Relaxed structures from a DFT study of Ru(tmm)(CO)3 adsorbed on Al-terminated RuAl(100) precovered with 22.3 Ru per nm²

They can include metastable forms and reference structures, such as a clean host or a free molecule. Learned potentials proposed many of the starting structures, and made any amorphous part.

A slab (Al72C7H6O3Ru91, net moment 2.4 μB), relaxed in rev-vdW-DF2 with the first 72 atoms held:
179
Lattice="12.6974 0 0 0 12.6974 0 0 0 30" pbc="T T F"
Al 0 0 6
Al 4.233 0 6
Al 8.465 0 6
Al 2.116 2.116 6
Al 6.349 2.116 6
Al 10.581 2.116 6
Al 0 4.233 6
Al 4.233 4.233 6
Al 8.465 4.233 6
Al 2.116 6.349 6
Al 6.349 6.349 6
Al 10.581 6.349 6
Al 0 8.465 6
Al 4.233 8.465 6
Al 8.465 8.465 6
Al 2.116 10.581 6
Al 6.349 10.581 6
Al 10.581 10.581 6
Ru 2.116 0 7.496
Ru 6.349 0 7.496
Ru 10.581 0 7.496
Ru 0 2.116 7.496
Ru 4.233 2.116 7.496
Ru 8.465 2.116 7.496
Ru 2.116 4.233 7.496
Ru 6.349 4.233 7.496
Ru 10.581 4.233 7.496
Ru 0 6.349 7.496
Ru 4.233 6.349 7.496
Ru 8.465 6.349 7.496
Ru 2.116 8.465 7.496
Ru 6.349 8.465 7.496
Ru 10.581 8.465 7.496
Ru 0 10.581 7.496
Ru 4.233 10.581 7.496
Ru 8.465 10.581 7.496
Al 0 0 8.993
Al 4.233 0 8.993
Al 8.465 0 8.993
Al 2.116 2.116 8.993
Al 6.349 2.116 8.993
Al 10.581 2.116 8.993
Al 0 4.233 8.993
Al 4.233 4.233 8.993
Al 8.465 4.233 8.993
Al 2.116 6.349 8.993
Al 6.349 6.349 8.993
Al 10.581 6.349 8.993
Al 0 8.465 8.993
Al 4.233 8.465 8.993
Al 8.465 8.465 8.993
Al 2.116 10.581 8.993
Al 6.349 10.581 8.993
Al 10.581 10.581 8.993
Ru 2.116 0 10.489
Ru 6.349 0 10.489
Ru 10.581 0 10.489
Ru 0 2.116 10.489
Ru 4.233 2.116 10.489
Ru 8.465 2.116 10.489
Ru 2.116 4.233 10.489
Ru 6.349 4.233 10.489
Ru 10.581 4.233 10.489
Ru 0 6.349 10.489
Ru 4.233 6.349 10.489
Ru 8.465 6.349 10.489
Ru 2.116 8.465 10.489
Ru 6.349 8.465 10.489
Ru 10.581 8.465 10.489
Ru 0 10.581 10.489
Ru 4.233 10.581 10.489
Ru 8.465 10.581 10.489
Al 10.56 6.331 11.949
Al 8.485 12.671 11.95
Al 4.211 0.017 11.956
Al 12.694 0.01 11.983
Al 2.122 2.127 11.97
Al 6.366 2.132 11.956
Al 10.616 2.086 11.966
Al 0.023 4.214 11.953
Al 8.468 4.218 11.964
Al 4.262 4.26 11.971
Al 6.346 6.342 11.976
Al 2.142 6.373 11.954
Al 8.436 8.432 11.961
Al 4.226 8.47 11.963
Al 12.687 8.493 11.951
Al 2.087 10.615 11.968
Al 6.324 10.555 11.951
Al 10.573 10.581 11.964
Ru 0.01 6.359 13.406
Ru 6.353 12.672 13.415
Ru 2.089 0.043 13.53
Ru 0.032 2.111 13.544
Ru 8.527 2.056 13.463
Ru 4.264 2.163 13.47
Ru 6.378 4.247 13.535
Ru 10.621 4.177 13.46
Ru 2.168 4.278 13.477
Ru 8.44 6.303 13.518
Ru 4.252 6.39 13.535
Ru 6.309 8.441 13.513
Ru 10.535 8.442 13.453
Ru 2.1 8.528 13.475
Ru 8.423 10.525 13.46
Ru 4.179 10.606 13.473
Ru 12.658 10.618 13.526
Ru 10.591 12.668 13.537
Al 4.245 0.04 14.804
Al 6.434 2.063 14.793
Al 0.067 4.282 14.825
Al 10.606 6.291 14.786
Al 2.099 6.439 14.833
Al 12.651 8.472 14.793
Al 2.212 2.228 14.9
Al 8.569 4.096 14.858
Al 8.392 8.405 14.925
Al 4.169 8.557 14.933
Al 10.468 10.498 14.892
Al 6.283 10.569 14.851
Al 8.44 12.599 14.852
Al 12.685 0.016 15.022
Al 10.637 2.06 14.975
Al 4.276 4.304 14.954
Al 6.342 6.364 15.038
Al 2.041 10.663 14.956
Ru 4.482 2.058 16.439
Ru 10.631 8.283 16.425
Ru 6.331 12.673 16.446
Ru 10.814 4.301 16.525
Ru 8.663 6.015 16.501
Ru 12.674 6.401 16.453
Ru 1.877 8.515 16.503
Ru 4.195 10.798 16.509
Ru 2.34 0.29 16.614
Ru 8.429 1.854 16.553
Ru 0.292 2.409 16.632
Ru 6.642 3.973 16.559
Ru 2.069 4.552 16.575
Ru 4.019 6.634 16.649
Ru 12.367 10.386 16.64
Ru 8.233 10.532 16.56
Ru 6.106 8.652 16.669
Ru 10.313 12.368 16.675
Ru 12.67 0.047 17.546
Ru 10.742 1.978 17.604
Ru 4.387 4.337 17.572
Ru 8.457 8.212 17.708
Ru 1.904 10.785 17.704
Ru 6.335 6.249 17.763
Ru 2.459 2.459 17.956
Ru 8.745 3.95 17.986
Ru 4.441 0.194 18.119
Ru 6.428 1.932 18.127
Ru 0.107 4.516 18.146
Ru 10.704 6.273 18.087
Ru 1.896 6.589 18.133
Ru 12.501 8.317 18.116
Ru 3.888 8.811 18.145
Ru 10.249 10.223 18.141
Ru 8.241 12.526 18.143
Ru 6.045 10.777 18.24
Ru 6.473 8.393 19.244
C 8.381 8.955 19.537
C 5.724 6.585 19.742
C 5.495 0.662 19.94
C 3.136 9.047 19.85
H 6.039 1.674 20.061
O 9.259 9.608 20.102
C 6.458 12.243 20.163
C 7.887 12.513 20.227
C 5.917 10.931 20.405
H 8.163 0.82 20.575
O 5.285 5.968 20.649
H 4.686 0.737 20.685
H 4.867 10.894 20.704
H 8.495 11.718 20.675
O 2.788 9.183 20.954
H 6.561 10.245 20.977

A slab (Al72C7H6O3Ru91, net moment 2.9 μB), relaxed in rev-vdW-DF2 with the first 72 atoms held:
179
Lattice="12.6974 0 0 0 12.6974 0 0 0 30" pbc="T T F"
Al 0 0 6
Al 4.233 0 6
Al 8.465 0 6
Al 2.116 2.116 6
Al 6.349 2.116 6
Al 10.581 2.116 6
Al 0 4.233 6
Al 4.233 4.233 6
Al 8.465 4.233 6
Al 2.116 6.349 6
Al 6.349 6.349 6
Al 10.581 6.349 6
Al 0 8.465 6
Al 4.233 8.465 6
Al 8.465 8.465 6
Al 2.116 10.581 6
Al 6.349 10.581 6
Al 10.581 10.581 6
Ru 2.116 0 7.496
Ru 6.349 0 7.496
Ru 10.581 0 7.496
Ru 0 2.116 7.496
Ru 4.233 2.116 7.496
Ru 8.465 2.116 7.496
Ru 2.116 4.233 7.496
Ru 6.349 4.233 7.496
Ru 10.581 4.233 7.496
Ru 0 6.349 7.496
Ru 4.233 6.349 7.496
Ru 8.465 6.349 7.496
Ru 2.116 8.465 7.496
Ru 6.349 8.465 7.496
Ru 10.581 8.465 7.496
Ru 0 10.581 7.496
Ru 4.233 10.581 7.496
Ru 8.465 10.581 7.496
Al 0 0 8.993
Al 4.233 0 8.993
Al 8.465 0 8.993
Al 2.116 2.116 8.993
Al 6.349 2.116 8.993
Al 10.581 2.116 8.993
Al 0 4.233 8.993
Al 4.233 4.233 8.993
Al 8.465 4.233 8.993
Al 2.116 6.349 8.993
Al 6.349 6.349 8.993
Al 10.581 6.349 8.993
Al 0 8.465 8.993
Al 4.233 8.465 8.993
Al 8.465 8.465 8.993
Al 2.116 10.581 8.993
Al 6.349 10.581 8.993
Al 10.581 10.581 8.993
Ru 2.116 0 10.489
Ru 6.349 0 10.489
Ru 10.581 0 10.489
Ru 0 2.116 10.489
Ru 4.233 2.116 10.489
Ru 8.465 2.116 10.489
Ru 2.116 4.233 10.489
Ru 6.349 4.233 10.489
Ru 10.581 4.233 10.489
Ru 0 6.349 10.489
Ru 4.233 6.349 10.489
Ru 8.465 6.349 10.489
Ru 2.116 8.465 10.489
Ru 6.349 8.465 10.489
Ru 10.581 8.465 10.489
Ru 0 10.581 10.489
Ru 4.233 10.581 10.489
Ru 8.465 10.581 10.489
Al 4.209 0.018 11.947
Al 6.374 2.142 11.944
Al 0.016 4.205 11.945
Al 2.14 6.37 11.949
Al 2.113 2.115 11.958
Al 10.604 2.075 11.966
Al 8.475 4.229 11.963
Al 4.261 4.276 11.956
Al 10.561 6.329 11.955
Al 6.355 6.365 11.98
Al 8.439 8.441 11.976
Al 4.231 8.486 11.969
Al 12.676 8.481 11.957
Al 2.087 10.605 11.97
Al 6.33 10.563 11.959
Al 10.572 10.566 11.974
Al 8.486 12.675 11.954
Al 12.691 12.686 11.986
Ru 6.345 0.015 13.405
Ru 4.265 2.18 13.431
Ru 2.16 4.264 13.449
Ru 0.004 6.335 13.409
Ru 2.097 0.019 13.523
Ru 0.021 2.084 13.523
Ru 8.509 2.079 13.469
Ru 10.613 4.167 13.461
Ru 6.39 4.27 13.504
Ru 8.458 6.326 13.537
Ru 4.259 6.41 13.518
Ru 10.534 8.415 13.494
Ru 2.084 8.512 13.47
Ru 6.321 8.469 13.547
Ru 8.43 10.532 13.482
Ru 4.183 10.637 13.482
Ru 12.654 10.574 13.542
Ru 10.584 12.643 13.541
Al 4.259 0.129 14.818
Al 6.387 2.127 14.804
Al 2.205 2.196 14.844
Al 0.05 4.235 14.808
Al 10.628 6.24 14.828
Al 2.101 6.407 14.807
Al 12.649 8.394 14.835
Al 6.294 10.654 14.839
Al 8.412 12.624 14.835
Al 8.559 4.155 14.877
Al 4.309 4.313 14.896
Al 4.13 8.598 14.897
Al 10.468 10.451 14.919
Al 10.631 2.035 14.954
Al 6.367 6.365 15.004
Al 8.418 8.426 14.983
Al 2.042 10.612 14.958
Al 12.691 12.668 14.993
Ru 8.413 1.951 16.439
Ru 2.14 4.382 16.422
Ru 6.312 0.109 16.511
Ru 4.427 2.249 16.491
Ru 0.078 6.258 16.515
Ru 4.25 10.912 16.476
Ru 2.337 0.327 16.592
Ru 0.275 2.288 16.571
Ru 6.627 4.062 16.587
Ru 10.811 4.182 16.558
Ru 4.055 6.643 16.55
Ru 10.665 8.098 16.566
Ru 1.876 8.349 16.584
Ru 6.068 8.763 16.607
Ru 12.412 10.263 16.619
Ru 8.166 10.686 16.623
Ru 10.313 12.387 16.603
Ru 8.749 6.01 16.657
Ru 6.409 6.422 17.531
Ru 12.688 12.651 17.505
Ru 10.725 1.902 17.627
Ru 8.323 8.306 17.555
Ru 1.953 10.735 17.555
Ru 4.318 4.475 17.79
Ru 10.268 10.203 17.927
Ru 2.432 2.426 18.041
Ru 3.952 8.814 17.951
Ru 8.31 0.068 18.143
Ru 8.737 3.852 18.066
Ru 0.217 4.288 18.113
Ru 2.08 6.305 18.149
Ru 4.391 0.211 18.171
Ru 6.45 2.08 18.199
Ru 10.84 6.103 18.169
Ru 12.562 8.177 18.177
Ru 6.059 10.889 18.174
C 3.441 4.348 19.602
C 5.201 11.853 19.759
Ru 4.171 2.569 19.878
O 2.647 5.208 20.027
C 7.889 2.078 20.149
C 8.708 3.298 20.108
C 8.477 0.729 20.154
H 9.551 0.697 20.387
C 6.463 2.19 20.386
H 9.744 3.163 20.445
H 8.229 4.163 20.596
H 7.905 0.004 20.753
H 6.161 3.171 20.818
H 6.041 1.321 20.911
O 5.228 11.831 20.945
C 3.024 2.052 21.245
O 2.283 1.738 22.082

A slab (Al72C7H6O3Ru91, net moment 0.7 μB), relaxed in rev-vdW-DF2 with the first 72 atoms held:
179
Lattice="12.6974 0 0 0 12.6974 0 0 0 30" pbc="T T F"
Al 0 0 6
Al 4.233 0 6
Al 8.465 0 6
Al 2.116 2.116 6
Al 6.349 2.116 6
Al 10.581 2.116 6
Al 0 4.233 6
Al 4.233 4.233 6
Al 8.465 4.233 6
Al 2.116 6.349 6
Al 6.349 6.349 6
Al 10.581 6.349 6
Al 0 8.465 6
Al 4.233 8.465 6
Al 8.465 8.465 6
Al 2.116 10.581 6
Al 6.349 10.581 6
Al 10.581 10.581 6
Ru 2.116 0 7.496
Ru 6.349 0 7.496
Ru 10.581 0 7.496
Ru 0 2.116 7.496
Ru 4.233 2.116 7.496
Ru 8.465 2.116 7.496
Ru 2.116 4.233 7.496
Ru 6.349 4.233 7.496
Ru 10.581 4.233 7.496
Ru 0 6.349 7.496
Ru 4.233 6.349 7.496
Ru 8.465 6.349 7.496
Ru 2.116 8.465 7.496
Ru 6.349 8.465 7.496
Ru 10.581 8.465 7.496
Ru 0 10.581 7.496
Ru 4.233 10.581 7.496
Ru 8.465 10.581 7.496
Al 0 0 8.993
Al 4.233 0 8.993
Al 8.465 0 8.993
Al 2.116 2.116 8.993
Al 6.349 2.116 8.993
Al 10.581 2.116 8.993
Al 0 4.233 8.993
Al 4.233 4.233 8.993
Al 8.465 4.233 8.993
Al 2.116 6.349 8.993
Al 6.349 6.349 8.993
Al 10.581 6.349 8.993
Al 0 8.465 8.993
Al 4.233 8.465 8.993
Al 8.465 8.465 8.993
Al 2.116 10.581 8.993
Al 6.349 10.581 8.993
Al 10.581 10.581 8.993
Ru 2.116 0 10.489
Ru 6.349 0 10.489
Ru 10.581 0 10.489
Ru 0 2.116 10.489
Ru 4.233 2.116 10.489
Ru 8.465 2.116 10.489
Ru 2.116 4.233 10.489
Ru 6.349 4.233 10.489
Ru 10.581 4.233 10.489
Ru 0 6.349 10.489
Ru 4.233 6.349 10.489
Ru 8.465 6.349 10.489
Ru 2.116 8.465 10.489
Ru 6.349 8.465 10.489
Ru 10.581 8.465 10.489
Ru 0 10.581 10.489
Ru 4.233 10.581 10.489
Ru 8.465 10.581 10.489
Al 8.491 0.006 11.946
Al 6.328 2.14 11.946
Al 12.693 4.205 11.948
Al 8.425 4.256 11.94
Al 10.554 6.372 11.94
Al 2.103 2.086 11.974
Al 10.592 2.106 11.953
Al 4.215 4.233 11.964
Al 2.129 6.335 11.966
Al 6.325 6.364 11.968
Al 0.015 8.486 11.959
Al 4.246 8.453 11.991
Al 8.457 8.476 11.957
Al 2.133 10.575 11.987
Al 6.358 10.57 11.966
Al 10.619 10.593 11.964
Al 0.029 12.684 11.989
Al 4.223 12.681 11.969
Ru 6.372 0.03 13.425
Ru 8.434 2.154 13.424
Ru 10.515 4.256 13.412
Ru 12.673 6.343 13.405
Ru 0.009 2.082 13.527
Ru 4.208 2.112 13.476
Ru 2.093 4.179 13.494
Ru 6.301 4.265 13.485
Ru 4.224 6.312 13.543
Ru 8.415 6.38 13.474
Ru 2.145 8.441 13.511
Ru 6.355 8.46 13.535
Ru 10.589 8.497 13.47
Ru 4.263 10.562 13.525
Ru 8.524 10.599 13.464
Ru 10.632 12.695 13.503
Ru 0.054 10.574 13.56
Ru 2.147 12.663 13.565
Al 8.497 0.051 14.799
Al 10.514 2.171 14.789
Al 12.569 4.247 14.769
Al 2.056 6.291 14.838
Al 10.526 6.367 14.808
Al 0.004 8.392 14.84
Al 6.443 10.64 14.815
Al 4.332 0.025 14.885
Al 6.32 2.167 14.87
Al 8.383 4.297 14.88
Al 8.516 8.502 14.889
Al 10.648 10.61 14.947
Al 2.146 2.046 14.992
Al 4.192 4.141 14.962
Al 6.304 6.363 15.006
Al 4.247 8.41 14.979
Al 2.22 10.498 14.976
Al 0.057 12.671 15.002
Ru 8.474 2.19 16.412
Ru 1.752 4.26 16.425
Ru 6.496 0.05 16.453
Ru 12.37 2.302 16.544
Ru 10.474 4.326 16.473
Ru 12.525 6.281 16.454
Ru 10.644 8.395 16.518
Ru 8.527 10.768 16.532
Ru 10.445 0.242 16.564
Ru 6.342 4.225 16.558
Ru 8.488 6.433 16.585
Ru 1.935 8.135 16.607
Ru 6.586 8.725 16.562
Ru 0.179 10.263 16.619
Ru 4.586 10.704 16.592
Ru 4.383 2.035 16.651
Ru 3.941 6.001 16.687
Ru 2.509 12.534 16.665
Ru 4.285 8.358 17.529
Ru 0.072 12.682 17.517
Ru 1.851 2.003 17.617
Ru 2.437 10.271 17.749
Ru 10.732 10.683 17.72
Ru 6.234 6.533 17.855
Ru 8.627 8.636 18.011
Ru 8.467 0.197 18.116
Ru 6.619 2.022 18.148
Ru 10.386 2.341 18.121
Ru 8.482 4.184 18.052
Ru 12.447 4.305 18.1
Ru 1.785 6.069 18.146
Ru 10.566 6.374 18.074
Ru 12.582 8.188 18.147
Ru 6.582 10.82 18.109
Ru 4.699 12.638 18.237
Ru 3.45 4.064 18.346
C 4.611 2.384 18.86
Ru 5.765 4.295 19.156
O 4.154 1.442 19.617
C 2.277 4.991 19.8
C 6.213 6.154 19.835
C 8.993 3.416 19.942
H 8.411 0.771 20.032
C 7.449 1.4 20.01
H 9.849 2.637 19.998
C 7.705 2.806 20.291
H 6.689 0.91 20.628
H 9.307 4.252 20.583
O 6.422 6.741 20.844
C 6.692 3.601 20.964
O 2.098 4.872 20.961
H 5.907 3.024 21.471
H 7.066 4.441 21.555

A slab (Al72C7H6O3Ru91, net moment 0.6 μB), relaxed in rev-vdW-DF2 with the first 72 atoms held:
179
Lattice="12.6974 0 0 0 12.6974 0 0 0 30" pbc="T T F"
Al 0 0 6
Al 4.233 0 6
Al 8.465 0 6
Al 2.116 2.116 6
Al 6.349 2.116 6
Al 10.581 2.116 6
Al 0 4.233 6
Al 4.233 4.233 6
Al 8.465 4.233 6
Al 2.116 6.349 6
Al 6.349 6.349 6
Al 10.581 6.349 6
Al 0 8.465 6
Al 4.233 8.465 6
Al 8.465 8.465 6
Al 2.116 10.581 6
Al 6.349 10.581 6
Al 10.581 10.581 6
Ru 2.116 0 7.496
Ru 6.349 0 7.496
Ru 10.581 0 7.496
Ru 0 2.116 7.496
Ru 4.233 2.116 7.496
Ru 8.465 2.116 7.496
Ru 2.116 4.233 7.496
Ru 6.349 4.233 7.496
Ru 10.581 4.233 7.496
Ru 0 6.349 7.496
Ru 4.233 6.349 7.496
Ru 8.465 6.349 7.496
Ru 2.116 8.465 7.496
Ru 6.349 8.465 7.496
Ru 10.581 8.465 7.496
Ru 0 10.581 7.496
Ru 4.233 10.581 7.496
Ru 8.465 10.581 7.496
Al 0 0 8.993
Al 4.233 0 8.993
Al 8.465 0 8.993
Al 2.116 2.116 8.993
Al 6.349 2.116 8.993
Al 10.581 2.116 8.993
Al 0 4.233 8.993
Al 4.233 4.233 8.993
Al 8.465 4.233 8.993
Al 2.116 6.349 8.993
Al 6.349 6.349 8.993
Al 10.581 6.349 8.993
Al 0 8.465 8.993
Al 4.233 8.465 8.993
Al 8.465 8.465 8.993
Al 2.116 10.581 8.993
Al 6.349 10.581 8.993
Al 10.581 10.581 8.993
Ru 2.116 0 10.489
Ru 6.349 0 10.489
Ru 10.581 0 10.489
Ru 0 2.116 10.489
Ru 4.233 2.116 10.489
Ru 8.465 2.116 10.489
Ru 2.116 4.233 10.489
Ru 6.349 4.233 10.489
Ru 10.581 4.233 10.489
Ru 0 6.349 10.489
Ru 4.233 6.349 10.489
Ru 8.465 6.349 10.489
Ru 2.116 8.465 10.489
Ru 6.349 8.465 10.489
Ru 10.581 8.465 10.489
Ru 0 10.581 10.489
Ru 4.233 10.581 10.489
Ru 8.465 10.581 10.489
Al 0.023 4.211 11.949
Al 12.675 8.491 11.949
Al 6.324 10.557 11.949
Al 0.002 0.004 11.985
Al 4.21 0.02 11.951
Al 2.126 2.129 11.968
Al 6.37 2.133 11.951
Al 10.618 2.085 11.968
Al 8.475 4.224 11.969
Al 4.265 4.26 11.97
Al 6.35 6.345 11.986
Al 10.557 6.326 11.95
Al 2.14 6.372 11.95
Al 8.433 8.429 11.965
Al 4.224 8.47 11.964
Al 2.081 10.62 11.965
Al 10.571 10.574 11.966
Al 8.485 12.672 11.951
Ru 0.001 6.353 13.396
Ru 6.342 12.684 13.409
Ru 2.106 0.055 13.533
Ru 0.049 2.11 13.537
Ru 8.526 2.071 13.462
Ru 4.273 2.16 13.467
Ru 6.39 4.239 13.533
Ru 10.632 4.176 13.466
Ru 2.17 4.277 13.466
Ru 8.452 6.306 13.537
Ru 4.248 6.384 13.529
Ru 6.31 8.448 13.527
Ru 10.522 8.425 13.462
Ru 2.075 8.531 13.456
Ru 8.415 10.517 13.468
Ru 4.17 10.62 13.464
Ru 12.658 10.603 13.53
Ru 10.598 12.66 13.533
Al 4.26 0.056 14.838
Al 6.431 2.07 14.804
Al 0.089 4.276 14.83
Al 10.622 6.278 14.813
Al 2.076 6.439 14.808
Al 12.621 8.442 14.81
Al 6.253 10.598 14.832
Al 8.43 12.613 14.807
Al 10.652 2.056 14.949
Al 2.238 2.246 14.921
Al 8.588 4.114 14.88
Al 4.281 4.275 14.94
Al 4.131 8.575 14.879
Al 10.462 10.473 14.874
Al 0.006 0.018 15.001
Al 6.338 6.343 14.991
Al 8.394 8.391 14.957
Al 2.052 10.679 14.95
Ru 8.448 1.821 16.532
Ru 4.542 2.081 16.533
Ru 10.845 4.239 16.516
Ru 2.105 4.563 16.525
Ru 12.658 6.371 16.457
Ru 10.578 8.224 16.523
Ru 1.908 8.521 16.477
Ru 8.196 10.576 16.529
Ru 6.35 12.675 16.48
Ru 2.362 0.319 16.628
Ru 0.33 2.407 16.646
Ru 6.697 3.951 16.603
Ru 8.732 6.024 16.609
Ru 3.984 6.652 16.57
Ru 6.016 8.702 16.644
Ru 12.37 10.353 16.585
Ru 4.193 10.782 16.591
Ru 10.324 12.372 16.61
Ru 12.683 0.018 17.507
Ru 6.382 6.318 17.475
Ru 10.762 1.924 17.579
Ru 4.453 4.442 17.572
Ru 8.27 8.268 17.608
Ru 1.885 10.776 17.657
Ru 2.487 2.491 18.031
Ru 8.8 3.884 18.011
Ru 10.253 10.268 18.016
Ru 4.431 0.151 18.138
Ru 10.755 6.176 18.148
Ru 12.537 8.359 18.124
Ru 3.887 8.733 18.098
Ru 6.555 1.894 18.16
Ru 0.152 4.504 18.193
Ru 1.88 6.691 18.227
Ru 6.192 10.765 18.154
Ru 8.268 12.487 18.153
C 3.506 6.535 19.517
Ru 2.921 4.615 19.738
O 4.21 7.451 19.919
C 12.037 5.272 20.009
C 0.791 7.344 19.997
H 12.459 7.901 19.969
C 2.385 2.634 20.064
H 11.128 5.99 20.055
C 0.566 5.956 20.407
H 11.76 4.395 20.609
H 1.448 7.927 20.654
O 2.114 1.883 20.936
C 4.273 4.316 20.994
C 1.525 5.314 21.284
O 5.121 4.15 21.763
H 1.149 4.432 21.812
H 2.062 6.003 21.945
